Computed values

[HSE06] Au4Ag7 (P-6m2), neutral Au-on-Ag antisite defect (11-fold site), 33-atom cell, Au-rich (remark: doubtful: it includes the strain energy of another functional's geometry): formation enthalpy = 0.02 eV
[HSE06] Ti10Ge3Si3 (Amm2), neutral Si vacancy (site 2 of 2), 32-atom cell, from the pure elements (remark: doubtful: it includes the strain energy of another functional's geometry): formation enthalpy = 4.51 eV
[r2SCAN] SrCrNiP2 (I-4m2), neutral C in an interstitial position, 25-atom cell, from the pure elements: formation enthalpy = 1.14 eV
[SevenNet-l3i5 (machine-learned potential)] Y2NiGe3 (P6/mmm), neutral Ge-on-Ni antisite defect, 24-atom cell, from the pure elements: formation enthalpy = 1.70 eV
[PBEsol] Fe3PdNi4 (Pmma), neutral Pd-on-Fe antisite defect (site 1 of 3), 32-atom cell, from the pure elements: formation enthalpy = 0.35 eV
[MACE-MPA-0 (machine-learned potential)] Mg3CdZn3O7 (Cm), neutral Zn vacancy (site 3 of 3), 28-atom cell, from the pure elements: formation enthalpy = 4.73 eV
[PBEsol] TiV2NiSi2 (R-3m), neutral Ni vacancy, 24-atom cell, from the pure elements: formation enthalpy = 0.15 eV
[HSE06] SrGe2 (R-3m), neutral Sr vacancy, 24-atom cell, Ge-rich (remark: doubtful: it includes the strain energy of another functional's geometry): formation enthalpy = 1.29 eV
[MACE-MPA-0 (machine-learned potential)] Y8CSe3S4 (R-3m), neutral S vacancy (site 2 of 2), 32-atom cell, from the pure elements: formation enthalpy = 4.25 eV
[r2SCAN] Na2SnBr4 (Cmmm), neutral Sn interstitial, 28-atom cell, from the pure elements: formation enthalpy = 2.14 eV
[r²SCAN+rVV10] Nb3Mn8Ir (P3m1), neutral Nb vacancy (next to 1 Ir, 12 Mn and 3 Nb), 36-atom cell, from the pure elements: formation enthalpy = 3.73 eV
[r²SCAN+D3(BJ)-ATM] Zr8NO3 (C2/m), neutral Zr vacancy (site 2 of 3), 36-atom cell, from the pure elements: formation enthalpy = 3.21 eV
[r²SCAN+rVV10] CrPd14Te (P4/mmm), neutral Pd vacancy (site 4 of 5), 32-atom cell, from the pure elements: formation enthalpy = 0.69 eV
[MACE-MPA-0 (machine-learned potential)] La2Pd3NiGa2 (P3m1), neutral Pd interstitial, 32-atom cell, from the pure elements (remark: doubtful: a label or description may not fit the structure that was computed): formation enthalpy = -0.52 eV
[r2SCAN] K2Li3I5 (C2/m), neutral K vacancy, 30-atom cell, from the pure elements: formation enthalpy = 4.46 eV
[PBEsol] SrPd4Al8 (C2/m), neutral Al vacancy (10-fold site), 26-atom cell, from the pure elements: formation enthalpy = 1.89 eV
[rev-vdW-DF2] Mo2Se3Te (R3m), neutral Se vacancy (site 1 of 3), 24-atom cell, from the pure elements: formation enthalpy = 3.10 eV
[PBEsol] Bi3InSb2Te9, neutral Te vacancy (site 7 of 9) in a sheet, 30-atom cell, from the pure elements: formation enthalpy = 1.19 eV
[HSE06] Na2AcSbTe4 (P2/m), neutral Te-on-Sb antisite, 32-atom cell, from the pure elements (remark: doubtful: it includes the strain energy of another functional's geometry): formation enthalpy = 1.51 eV
[r2SCAN] ScIn2GaO6 (Cm), neutral H in an interstitial position, 30-atom cell, from the pure elements: formation enthalpy = 0.87 eV
[r2SCAN] PtAgCu3 (I4mm), neutral Pt vacancy, 45-atom cell, from the pure elements: formation enthalpy = 1.48 eV
[r2SCAN] Zr5CuSb3 (P63/mcm), neutral Cu vacancy, 36-atom cell, from the pure elements: formation enthalpy = 0.87 eV
[optB88-vdW] SrCaIr2Si2 (P4mm), neutral Ca vacancy, 24-atom cell, from the pure elements (remark: doubtful: it includes the strain energy of another functional's geometry): formation enthalpy = 2.30 eV
[r²SCAN+D3(BJ)] In2STe2 (Fdd2), neutral In vacancy, 30-atom cell, from the pure elements (remark: doubtful: it includes the strain energy of another functional's geometry): formation enthalpy = 2.40 eV
[r²SCAN+D3(BJ)-ATM] K2AuSb (Cmcm), neutral Au-on-K antisite defect, 32-atom cell, from the pure elements (remark: doubtful: it includes the strain energy of another functional's geometry): formation enthalpy = 1.12 eV
[MACE-MPA-0 (machine-learned potential)] Rb2CdCl2Br2 (I4/mmm), neutral Cu in an interstitial position, 35-atom cell, from the pure elements: formation enthalpy = 1.16 eV
[HSE06] CrTiHfN3 (P3m1), neutral Hf vacancy, 24-atom cell, from the pure elements (remark: not the ground state; doubtful: it includes the strain energy of another functional's geometry): formation enthalpy = 1.94 eV
[PBEsol] Al5Sb3Te3 (Pmm2), neutral Al vacancy (next to 4 Sb), 44-atom cell, from the pure elements (remark: doubtful): formation enthalpy = 2.19 eV
[SG4] Ag5Ge2O6 (P-31m), neutral Ag vacancy (10-fold site), 39-atom cell, from the pure elements (remark: doubtful: it includes the strain energy of another functional's geometry): formation enthalpy = -0.21 eV
[HSE06+D3(BJ)] TiClI2 (Cmcm), neutral Ti vacancy, 32-atom cell, from the pure elements (remark: doubtful: it includes the strain energy of another functional's geometry): formation enthalpy = 3.92 eV
[HSE06] TiNbW2Al12 (Pmmm), neutral Nb-on-W antisite defect, 32-atom cell, from the pure elements (remark: doubtful: it includes the strain energy of another functional's geometry): formation enthalpy = -1.62 eV
[mBEEF] SiGe (P1), neutral Ge vacancy (site 2 of 7), 28-atom cell, Ge-rich (remark: doubtful: it includes the strain energy of another functional's geometry): formation enthalpy = 3.81 eV